First-principles data

Ge₄SnSiN₈ (R3m, No. 160), (0001) biaxial strain, ε = +1%
functional: PBEsol
lattice strain perpendicular to the (0001) planes: -0.372 %

SrCdZnAs2 (P3m1), +3% biaxial strain in the (0001) plane
functional: PBEsol
lattice strain perpendicular to the (0001) planes: -2.195 %

W₃VS₇Se (P3m1, No. 156), (0001) biaxial strain, ε = -2%
functional: PBE+D3(BJ)
lattice strain perpendicular to the (0001) planes: 0.651 %

AlVC₂ (P3m1, No. 156), (0001) biaxial strain, ε = -1%
functional: PBEsol
lattice strain perpendicular to the (0001) planes: 0.591 %

Ga₂Al₂AsSb₃ (R3m, No. 160), (0001) biaxial strain, ε = -0.5%
functional: PBEsol
lattice strain perpendicular to the (0001) planes: 0.274 %

WMoSe4 (P-3m1), +1.5% biaxial strain in the (0001) plane
functional: PBE+D3(BJ)
lattice strain perpendicular to the (0001) planes: -0.577 %

IrAl5 (R-3c), -1.6% biaxial strain in the (0001) plane
functional: PBEsol
lattice strain perpendicular to the (0001) planes: 1.667 %

Sc₄AlN₅ (R-3m, No. 166), (0001) biaxial strain, ε = +1.2%
functional: PBEsol
lattice strain perpendicular to the (0001) planes: -0.501 %

HfV₅CN₅ (P3m1, No. 156), (0001) biaxial strain, ε = -2.4%
functional: r²SCAN
lattice strain perpendicular to the (0001) planes: 1.594 %

Mg₂ZnO₃ (P-3m1, No. 164), (0001) biaxial strain, ε = +3%
functional: PBEsol
lattice strain perpendicular to the (0001) planes: -1.592 %

LaYO₃ (P-3m1, No. 164), (0001) biaxial strain, ε = -1.6%
functional: LDA
lattice strain perpendicular to the (0001) planes: 1.937 %

MgCdS₂ (R3m, No. 160), (0001) biaxial strain, ε = +2%
functional: PBEsol
lattice strain perpendicular to the (0001) planes: -1.758 %

Cs₂LiInCl₆ (R-3m, No. 166), (0001) biaxial strain, ε = +0.8%
functional: r²SCAN
lattice strain perpendicular to the (0001) planes: -0.437 %

HfTi₄Se₁₀ (P-3m1, No. 164), (0001) biaxial strain, ε = +2.4%
functional: PBE+D3(BJ)
lattice strain perpendicular to the (0001) planes: -1.179 %

GeS (R3m, No. 160), (0001) biaxial strain, ε = +1.5%
functional: LDA
lattice strain perpendicular to the (0001) planes: -1.615 %

delta-MoN (P6₃mc, No. 186), (0001) biaxial strain, ε = +1.5%
functional: PBE
lattice strain perpendicular to the (0001) planes: -0.854 %

Si₃CGe₂ (P3m1, No. 156), (0001) biaxial strain, ε = +1.5%
functional: PBEsol
lattice strain perpendicular to the (0001) planes: -0.588 %

β-GaS (P63/mmc), +1.6% biaxial strain in the (0001) plane
functional: PBE+D3(BJ)
lattice strain perpendicular to the (0001) planes: -0.849 %

α-quartz SiO₂ (P3₁21, No. 152), (0001) biaxial strain, ε = -3%
functional: PBEsol
lattice strain perpendicular to the (0001) planes: 0.607 %

CoNi₂Si₆ (P-3m1, No. 164), (0001) biaxial strain, ε = +1.5%
functional: PBE
lattice strain perpendicular to the (0001) planes: -0.685 %

wurtzite GaN (P6₃mc, No. 186), (0001) biaxial strain, ε = -0.75%
functional: PBEsol
lattice strain perpendicular to the (0001) planes: 0.359 %

GeC (P3m1, No. 156), (0001) biaxial strain, ε = -4.5%
functional: r²SCAN
lattice strain perpendicular to the (0001) planes: 1.069 %

TiSiC₂ (P6₃mc, No. 186), (0001) biaxial strain, ε = +3%
functional: PBE
lattice strain perpendicular to the (0001) planes: -2.945 %

HfSeS (P-3m1, No. 164), (0001) biaxial strain, ε = -1.5%
functional: PBE+D3(BJ)
lattice strain perpendicular to the (0001) planes: 0.610 %

LuBiAl₂O₆ (R3, No. 146), (0001) biaxial strain, ε = +1.2%
functional: PBE
lattice strain perpendicular to the (0001) planes: -0.673 %

Ga₇PAs₆ (R3m, No. 160), (0001) biaxial strain, ε = -2.4%
functional: PBE
lattice strain perpendicular to the (0001) planes: 1.034 %

W₄Se₇Te (P3m1, No. 156), (0001) biaxial strain, ε = -1.5%
functional: PBE+D3(BJ)
lattice strain perpendicular to the (0001) planes: 0.608 %

PbNb₂O₆ (R3, No. 146), (0001) biaxial strain, ε = +1.5%
functional: PBEsol
lattice strain perpendicular to the (0001) planes: -0.051 %

Ca3SnI8 (P3m1), -1% biaxial strain in the (0001) plane
functional: rev-vdW-DF2
lattice strain perpendicular to the (0001) planes: 0.795 %

NbMoSe₃S (P3m1, No. 156), (0001) biaxial strain, ε = +1.5%
functional: PBE+D3(BJ)
lattice strain perpendicular to the (0001) planes: -0.623 %

Ni₂In₃ (P-3m1, No. 164), (0001) biaxial strain, ε = -2%
functional: PBE
lattice strain perpendicular to the (0001) planes: 1.289 %

Mn₂Ni₄InSb (R-3m, No. 166), (0001) biaxial strain, ε = -0.5%
functional: PBE
lattice strain perpendicular to the (0001) planes: 0.371 %